Within AM05, ordered Na0.5Li0.5BC (P-6m2) is found to have a theoretical bandgap energy of 0.85 eV. Within DFT-PBEsol, Zr3Ta5N6 (C2/m) (on the lattice of Ta5Nb3N6) is found to have a Debye temperature from elastic constants of 509.6 K. ordered Sn0.1Ge0.3Si0.6 (I-4m2) was studied in HSEsol, where its theoretical lowest direct bandgap equals 0.787 eV. InB6N4As3 (Imm2) (-2.4% (010) biaxial strain, out-of-plane dimension fixed) was studied in MS1, where its density of states within about 0.4 eV of the Fermi energy equals 0.056 states/eV per atom. PbSnSeTe (P4/nmm) ((001)-plane biaxial strain: +1.5%) was studied in rev-vdW-DF2, where its lattice constant a equals 4.493 Å, its lattice parameter c equals 12.55 Å, its theoretical density equals 6.981 g/cm3, its nearest-neighbor distance averaged over all atoms equals 3.052 Å, its d_min(Pb–first shell) equals 3.127 Å and its longest center-to-vertex distance in the Pb coordination polyhedron equals 3.196 Å. Pt4S (P-421c) was studied in DFT-r2SCAN, where its formation enthalpy equals 0.12 eV/atom. Within PET-MAD-S 1.6 (machine-learned potential), NbZr3C2N2 (R-3m) is found to have a cell volume per atom of 12.2 A^3/atom. Within DFT-r2SCAN, a two-dimensional (2D) nanosheet of ordered Hf0.75Ti0.25Se2 is found to have a theoretical lowest direct bandgap of 0.431 eV.